DFT results

[r2SCAN+rVV10] Cu2Cd2Zn5GeS10 in C2: shear modulus = 30 GPa, Young's modulus = 79 GPa
[r2SCAN+rVV10] ordered In0.375Ga0.375Al0.25As in I-43m: shear modulus = 38 GPa, Young's modulus = 97 GPa
[r2SCAN] Na4Nb2S11 in C2: shear modulus = 4 GPa, Young's modulus = 11 GPa
[r2SCAN] Hf8Si8PS7 in P4mm: shear modulus = 102 GPa, Young's modulus = 246 GPa
[r2SCAN+rVV10] AgCrP2S6 in P2/c: shear modulus = 16 GPa, Young's modulus = 42 GPa
[r2SCAN] BaTb2Ir6 in P-3m1: shear modulus = 48 GPa, Young's modulus = 131 GPa
[r2SCAN] WIr6 in P63/m: shear modulus = 157 GPa, Young's modulus = 414 GPa
[r2SCAN] LiYb2YSeS3 in Pnma: shear modulus = 41 GPa, Young's modulus = 97 GPa
[r2SCAN] InSiAsO6 in P312: shear modulus = 113 GPa, Young's modulus = 288 GPa
[r2SCAN+rVV10] CsGa(SeO4)2 in P-3: shear modulus = 24 GPa, Young's modulus = 57 GPa
[r2SCAN+U+rVV10] CuNO3 in R-3c: shear modulus = 22 GPa, Young's modulus = 60 GPa
[r2SCAN] Al2VO4(PO4) in C2: shear modulus = 21 GPa, Young's modulus = 32 GPa
[r2SCAN] Zn3Al6SiP4Se8 in I-42m: shear modulus = 35 GPa, Young's modulus = 89 GPa
[r2SCAN] ordered TiFe2Sn0.5Si0.5 in P4/mmm: shear modulus = 148 GPa, Young's modulus = 352 GPa
[r2SCAN] Hf2TaGe2 in P4/mbm: shear modulus = 104 GPa, Young's modulus = 258 GPa
[r2SCAN] Rh in Cmcm: shear modulus = 122 GPa, Young's modulus = 318 GPa [expt.: Rh (fcc, Fm-3m): shear modulus = 147 GPa, Young's modulus = 379 GPa]
[r2SCAN] Tl2Zr2O7 in Fd-3m: shear modulus = 49 GPa, Young's modulus = 131 GPa
[r2SCAN] Sc2Nb3Si4 in P21/c: shear modulus = 103 GPa, Young's modulus = 254 GPa
[r2SCAN] BaMg2GaAlN4 in P2/m: shear modulus = 83 GPa, Young's modulus = 206 GPa
[r2SCAN+U] Y2MgNiO6 in P21/m: shear modulus = 96 GPa, Young's modulus = 245 GPa
[r2SCAN] Mg2TiSn2Se8 in P212121: shear modulus = 20 GPa, Young's modulus = 53 GPa
[r2SCAN+rVV10] Tl2S in Fd-3m: shear modulus = 9 GPa, Young's modulus = 24 GPa
[r2SCAN+rVV10] MgHf3O in Pm-3m: shear modulus = 58 GPa, Young's modulus = 153 GPa
[r2SCAN] calcite-type GaBO3: shear modulus = 117 GPa, Young's modulus = 297 GPa